Simulation summary

reaction SiF<sub>2</sub>* → SiF* + F* on Si-terminated ZrSi<sub>2</sub>(021) (axes c < a < b)
functional: rev-vdW-DF2
remark: the barrier may be too low, as DFT didn't follow the whole path
Si-F distance in the transition state (breaking bond): 2.25 Å
magnitude of the transition state's imaginary frequency (rigid slab): 136 cm-1
net Bader charge on the adsorbate in the transition state: -0.70 e
zero-point correction to the forward barrier: -0.03 eV